Simulation summary

α-PbO<sub>2</sub>, (010) face, 5.9 Å slab
functional: LDA
electron affinity: 7.0 eV

Hg<sub>3</sub>ZrSe<sub>2</sub>Br<sub>6</sub> [P2<sub>1</sub>/c], (001) face, 6.8 Å slab
functional: HSE
VBM depth below vacuum: 6.1 eV

Zr4InC2S [P-6m2]
functional: MGGAC
density of states N(E) averaged over approximately E<sub>F</sub> ± 0.4 eV: 0.251 states/eV per atom

Mg8LaZn4 [C2/m], Al substituting for Mg (12-fold site), 1 in 16
functional: r2SCAN+SOC
remark: doubtful: it includes the strain energy of another functional's geometry
substitution energy: -0.2 eV

Sr2LaTe3 [P-3m1], (10-10) surface, 11.9 Å film
functional: GGA-PBEsol
work function φ: 3.2 eV

Y<sub>6</sub>AsSb<sub>5</sub> [C2/m]
functional: TM
density of states N(E) averaged over approximately E<sub>F</sub> ± 0.4 eV: 0.160 states/eV per atom

MnAsS4, Sn substituting for As in a sheet, 1 in 6
functional: HISS
work function φ: 5.8 eV

Cd5ZnS5Te [P3m1], Hg substituting for Cd (site 3 of 5), 1 in 20
functional: PET-OMat-S+D3(BJ) (machine-learned potential)
substitution energy: 1.0 eV

Pb<sub>4</sub>CdSe<sub>2</sub>Te<sub>3</sub> [Cm], I substituting for Se (next to 3 Cd and 3 Pb), 1 in every 6 substituted
functional: LDA
remark: doubtful: it includes the strain energy of another functional's geometry
substitution energy: 0.0 eV

GaAl7P4As4 [P1], neutral P vacancy (site 4 of 4), 32-atom cell, from the pure elements
functional: MACE-MPA-0 (machine-learned potential)
formation energy E<sub>f</sub>: 3.3 eV

Sc<sub>3</sub>Cu [Pnma], Zn substituting for Cu, 1 in every 8 substituted
functional: HSE
theoretical energy gap between occupied and unoccupied states: 0.000 eV

AmP [Fm-3m], (110) surface, 6.0 Å film
functional: PBEsol+SOC
work function φ: 3.3 eV

Ag<sub>3</sub>Au<sub>3</sub>Cu [Imm2]
functional: GGA-PBEsol
isotropic aggregate V<sub>S</sub>: 1.485 km/s
Debye temperature from elastic constants: 198.2 K

LaPdIn [P-62m]
functional: r²SCAN
lattice parameter a: 7.701 Å
length of lattice vector c: 4.237 Å
theoretical density: 8.244 g/cm3
⟨d<sub>NN</sub>⟩: 2.963 Å
minimum interatomic distance: 2.824 Å
experimental value: a = 7.729, c = 4.135 Å (Fe2P type)

ordered Cd<sub>0.25</sub>Hg<sub>0.75</sub>Te [I-42m]
functional: vdW-DF2
atomic volume: 41 A^3/atom

Ta<sub>4</sub>CN<sub>3</sub> [P-6m2], (11-20) face, 4.4 Å slab
functional: r2SCAN+SOC
work function φ: 4.2 eV